{"compound": "IrBiO4 (100)", "space_group": "P21/c", "method": "r2SCAN meta-GGA", "surface formation energy [J/m^2]": 0.49}
{"compound": "stishovite (silica)", "space_group": "P42/mnm", "method": "r2SCAN's bands fitted to HSE06's (with spin-orbit coupling)", "E_g of the adopted band structure in HSE06 with spin-orbit interaction [eV]": 7.66}
{"compound": "La2InO2", "space_group": "I4/mmm", "method": "HSE06 hybrid DFT", "calculated smallest direct gap [eV]": 0.18}
{"compound": "Ag2Ba4O7", "space_group": "P21/c", "system": "temperature: 600, carriers: holes, doping: 19", "method": "AMSET, without screening, in r2SCAN+U with spin-orbit coupling", "μ_h (AMSET, 600 K) [cm² V⁻¹ s⁻¹]": 0.0, "Seebeck coefficient calculated with AMSET at 600 K and a hole concentration of 10¹⁹ cm⁻³ [μV K⁻¹]": 595, "AMSET power factor S²σ at optimal hole doping at 600 K [μW/(cm K²)]": 2.2}
{"compound": "TiSc2N3", "space_group": "I4/mmm", "method": "r2SCAN+rVV10", "ρ [g/cm³]": 4.70, "E_hull (compound itself excluded from the hull) [meV per atom]": 23, "cohesive energy [eV/atom]": 6.78, "density of states at the Fermi level [per eV per atom]": 0.22}
{"compound": "SnAl2Te", "space_group": "I-42d", "method": "r2SCAN+rVV10", "max. principal κ_L (300 K, BTE, r2SCAN) [W/mK]": 19.24}
{"compound": "ThLaN2", "space_group": "R-3m", "method": "r2SCAN meta-GGA", "G [GPa]": 80, "Young's modulus of elasticity [GPa]": 204}
{"compound": "CrAl3O6", "space_group": "R3", "method": "Boltzmann equation in r2SCAN+U", "remark": "without scattering by spins", "lattice thermal conductivity anisotropy κ_max/κ_min at 300 K (r2SCAN+U, BTE)": 1.05, "smallest principal value of the r2SCAN+U lattice thermal conductivity tensor at 300 K [W/mK]": 28.6, "average lattice thermal conductivity at 300 K from the Boltzmann transport equation with r2SCAN+U [W/mK]": 28.99}
{"compound": "In2Ba4Te2Se5", "space_group": "P4/mbm", "method": "r2SCAN's bands fitted to HSE06's (with spin-orbit coupling)", "E_g of the adopted band structure in HSE06 with spin-orbit interaction [eV]": 2.53}
{"compound": "Ru3ZnSi2", "space_group": "P-3m1", "method": "r2SCAN meta-GGA", "B_0 [GPa]": 259}
{"compound": "antiperovskite Sr3GeO", "space_group": "Pnma", "method": "HSE06 hybrid DFT", "maximum directional lattice thermal conductivity κ_lat at T = 300 K (BTE with HSE06 force constants) [W/mK]": 2.02, "HSE06 gain in phonon thermal conductivity at 300 K on removing isotope scattering [%]": 0.91}
{"compound": "bcc barium", "experimental value": "density 3.65 g/cm³ (293 K), cohesive energy 42.5 kcal/mol (heat of atomisation)", "method": "r2SCAN+rVV10", "ρ [g/cm³]": 3.63, "cohesive energy [eV/atom]": 2.23, "density of states at the Fermi level [per eV per atom]": 1.137}
{"compound": "In5TlS7 (101)", "space_group": "P21/m", "method": "r2SCAN+rVV10", "surface formation energy [J/m^2]": 0.46}
{"compound": "In5Au3Ca2 (021)", "space_group": "Cmc21", "method": "r2SCAN+rVV10", "surface formation energy [J/m^2]": 0.96}
{"compound": "Co7Fe", "space_group": "Fm-3m", "method": "r2SCAN meta-GGA", "net magnetic moment μ [μB per atom]": 1.94}
{"compound": "geikielite (magnesium titanate)", "experimental value": "band gap 3.7 eV (298 K)", "method": "HSE06 hybrid DFT", "calculated band gap E_g [eV]": 5.37}
{"compound": "BiGdTe3", "space_group": "R3m", "method": "r2SCAN meta-GGA", "ρ [g/cm³]": 6.88, "E_hull (compound itself excluded from the hull) [meV per atom]": 31, "cohesive energy [eV/atom]": 3.56}
{"compound": "Bi3NaO4Cl2", "space_group": "Amm2", "method": "rev-vdW-DF2", "ρ [g/cm³]": 7.01, "E_hull (compound itself excluded from the hull) [meV per atom]": -5}
{"compound": "Y4GeS3", "space_group": "I4/mmm", "method": "r2SCAN meta-GGA", "G [GPa]": 59, "Young's modulus of elasticity [GPa]": 145}
{"compound": "ordered Sr0.25Ca0.75O", "space_group": "C2/m", "system": "temperature: 300, mass of: Sr, mass: 54.9", "method": "Boltzmann equation in the hybrid HSE06, with Sr's mass set to 54.9", "off-diagonal share of the phonon thermal conductivity at 300 K in an HSE06 BTE calculation with the mass of one atomic species changed [%]": 4.00, "relative contribution of four-phonon processes to the scattering of heat-carrying modes at 300 K, from the HSE06 Boltzmann transport equation with the atomic mass of one element modified [%]": 10.0, "MFP above which phonons carry half of the heat at 300 K (HSE06 Boltzmann transport, mass of one element altered) [nm]": 27.2, "κ_lat(300 K) along the a axis from the BTE with HSE06 force constants and mass substitution on one element [W/mK]": 9.67, "lattice thermal conductivity along the b axis at 300 K from the Boltzmann transport equation in HSE06 with the atomic mass of one element changed [W/mK]": 11.13, "lattice thermal conductivity along the c axis at 300 K (BTE, HSE06) with the atomic mass of one element altered [W/mK]": 8.70}
{"compound": "praseodymium monosilicide", "space_group": "Pnma", "method": "a calculation of the electrons' pair interaction (RPA screening on LDA's bands)", "screened Coulomb parameter N(E_F)⟨W⟩_FS": 0.33}
{"compound": "alpha-NaFeO2-type HfSrN2 (10-14)", "space_group": "R-3m", "method": "r2SCAN meta-GGA", "surface formation energy [J/m^2]": 0.81}
{"compound": "Mn4O7", "space_group": "P-1", "method": "r2SCAN meta-GGA", "B_0 [GPa]": 148}
{"compound": "BiSrLi (101)", "space_group": "Pnma", "method": "r2SCAN meta-GGA", "surface formation energy [J/m^2]": 0.62}
{"compound": "ordered ZrIn0.8Al0.2 (105)", "space_group": "P4/mmm", "method": "r2SCAN meta-GGA", "work function [eV]": 4.13}
{"compound": "TaZr2C3", "space_group": "I4/mmm", "method": "r2SCAN meta-GGA", "spread of SC gap Δ(k) over the FS, r2SCAN [%]": 201, "r2SCAN superconducting coherence length in the clean limit [nm]": 316, "clean-limit London penetration depth (r2SCAN) [nm]": 45, "λ⟨ω²⟩ (r2SCAN) [meV²]": 1041, "r2SCAN logarithmically averaged phonon energy ħω_log [meV]": 28.2}
{"compound": "IrZnF6", "space_group": "R-3", "method": "r2SCAN meta-GGA", "G [GPa]": 24, "Young's modulus of elasticity [GPa]": 60}
{"compound": "LaAu3Si2", "space_group": "C2/m", "system": "(311) surface", "method": "r2SCAN meta-GGA", "surface formation energy [J/m^2]": 0.97}
{"compound": "hafnium molybdate", "space_group": "P-3m1", "method": "G0W0 with spin-orbit coupling", "calculated band gap E_g [eV]": 5.53}
{"compound": "LiNiMnO4", "space_group": "Imma", "method": "Boltzmann equation in r2SCAN+U", "coherence fraction κ_C/κ_L at 300 K (r2SCAN+U, BTE) [%]": 1.80, "average frequency-normalised phonon broadening at 300 K from r2SCAN+U Boltzmann transport calculations [%]": 0.79}
{"compound": "PbMg2SiAs4", "space_group": "I-4", "method": "HSE06 hybrid DFT", "calculated band gap E_g [eV]": 1.21}
{"compound": "In3AsSe2S (010)", "space_group": "Cm", "method": "r2SCAN+rVV10", "surface formation energy [J/m^2]": 0.55}